First-principles data

Within DFT (r2SCAN), TaCo₅ [Cmmm, #65] is found to have an electrons per atom (filled shells, Ta 5d) of 4.2, a band centre from the Fermi level (filled shells, Ta 5d) of -3.50 eV, an electrons per atom (filled shells, Co 3d) of 7.8 and a band centre from the Fermi level (filled shells, Co 3d) of -2.64 eV. La₂Pt₆Sn [C2/m, #12] was studied in DFT (r2SCAN), where its electrons per atom (filled shells, La 5d) equals 2.1, its band centre from the Fermi level (filled shells, La 5d) equals -3.35 eV, its electrons per atom (filled shells, La 4f) equals 0.2, its band centre from the Fermi level (filled shells, La 4f) equals -2.57 eV, its electrons per atom (filled shells, Pt 5d) equals 9.0 and its band centre from the Fermi level (filled shells, Pt 5d) equals -3.33 eV. Ca₂LaMg₅ [I4/mmm, #139] was studied in DFT (r2SCAN), where its electrons per atom (filled shells, La 5d) equals 3.6, its band centre from the Fermi level (filled shells, La 5d) equals -1.13 eV, its electrons per atom (filled shells, La 4f) equals 0.1 and its band centre from the Fermi level (filled shells, La 4f) equals -0.56 eV. Pd₂Bi₂Te [Cmc2₁, #36] was studied in DFT (r2SCAN), where its electrons per atom (filled shells, Pd 4d) equals 9.3, its band centre from the Fermi level (filled shells, Pd 4d) equals -3.15 eV, its electrons per atom (filled shells, Bi 6s) equals 1.9, its band centre from the Fermi level (filled shells, Bi 6s) equals -10.94 eV, its electrons per atom (filled shells, Bi 6p) equals 3.0 and its band centre from the Fermi level (filled shells, Bi 6p) equals -3.17 eV.